First-principles data

- TaCa2Na3O6 [Fddd, #70], (001) surface, 14.6 Å film: r2SCAN surface energy σ 1.1 J m-2
- Ge6S3SeTe2 [P1, #1], Bi_Te (site 1 of 2), 1 in 4: r2SCAN (remark: doubtful: it includes the strain energy of another functional's geometry) substitution energy E_sub 0.9 eV
- Mo2WVSi8 [Cmm2, #35], (010) surface, 11.7 Å film: LDA D(E) averaged from about 0.2 eV below to about 0.2 eV above EF 0.539 states/eV per atom
- 2H-Au: BLYP theoretical band-gap energy 0.0 eV [experiment: Au (Fm-3m): band gap = 0 eV (a metal, no gap)]
- VZrN2 [I41/amd, #141]: PBEsol+DMFT (remark: not the ground state) maximum long-time d-shell magnetic moment in the paramagnetic phase 2.363 Bohr magnetons, highest instantaneous on-site magnetic moment of the d electrons 2.654 Bohr magnetons
- InAl2BAs4 [R3m]: r2SCAN formation energy from the elements -0.2 eV per atom
- PtTe5 [P2/m, #10], (100) surface, 20.4 Å film: HSE06 (remark: doubtful: it includes the strain energy of another functional's geometry) surface energy σ 0.2 J m-2
- CuSc3 [Immm, #71], (010) surface, 7.1 Å film: LDA (remark: doubtful: it includes the strain energy of another functional's geometry) surface energy σ 1.3 J m-2
- Mo2Ti3WC6 [C2/m, #12], (100) surface, 9.2 Å film: HSE06 D(E) averaged from about 0.2 eV below to about 0.2 eV above EF 0.300 states/eV per atom
- LiP [P21/c, #14], (010) surface, 9.8 Å film: LDA (remark: doubtful: it includes the strain energy of another functional's geometry) surface energy σ 0.9 J m-2
- TiZnN2 [I-42d, #122], neutral V_Zn, 40-atom cell: WC net spin magnetic moment per cell 2 Bohr magnetons, maximum local spin moment 0.174 Bohr magnetons
- AlRhIrCa2 [Imm2, #44]: PBEsol+DMFT maximum long-time d-shell magnetic moment in the paramagnetic phase 0.029 Bohr magnetons, highest instantaneous on-site magnetic moment of the d electrons 1.035 Bohr magnetons, mass enhancement factor 1.028
- RhNiAl2 [Fm-3m], (110) surface, 12.4 Å film: PBEsol surface energy σ 1.7 J m-2
- Rb2KCoH6 [Fm-3m], (110) surface, 11.7 Å film: HSE06 surface energy σ 0.4 J m-2
- B1 PbS, Ir_Pb, 6.25% Ir: r2SCAN (remark: doubtful) net spin magnetic moment per cell 1 Bohr magnetons, maximum local spin moment 0.296 Bohr magnetons
- Mg3PdIn [C2/m], (110) surface, 8.3 Å film: r2SCAN (remark: doubtful) D(E) averaged from about 0.2 eV below to about 0.2 eV above EF 0.307 states/eV per atom
- Ni2Co [I41/amd, #141]: BEEF-vdW net spin moment 1.0 Bohr magnetons per atom
- Sc2TiRu3Si3 [Amm2]: HSE06 D(E) averaged from about 0.2 eV below to about 0.2 eV above EF 0.203 states/eV per atom
- GaZnNO [Pca21, #29]: optB88-vdW theoretical largest Eg near the Fermi energy 1.359 eV, theoretical HOMO-LUMO gap 1.359 eV
- Co3Mo2Si4 [Imm2, #44], (010) surface, 11.6 Å film: SOGGA D(E) averaged from about 0.2 eV below to about 0.2 eV above EF 0.398 states/eV per atom
- InPt4Ba [F-43m, #216], Sr_Ba, 1 in 4: PBEsol+U D(E) averaged from about 0.4 eV below to about 0.4 eV above EF 0.380 states/eV per atom
- GaCu2Y3Mg3 [P-62m, #189], (10-10) surface, 19.3 Å film: PBEsol D(E) averaged from about 0.2 eV below to about 0.2 eV above EF 0.724 states/eV per atom
- CuPtZr4 [P4/mmm, #123]: PBEsol C33 156.2 GPa, C44 70.52 GPa, Poisson's ratio (Hill) 0.332, longitudinal sound velocity vl (polycrystalline) 4.698 km/s, transverse sound velocity vt of the polycrystalline aggregate 2.356 km/s, Debye temperature (elastic) 294.0 K
- D019 SnNi3: PBEsol D(E) averaged from about 0.2 eV below to about 0.2 eV above EF 0.590 states/eV per atom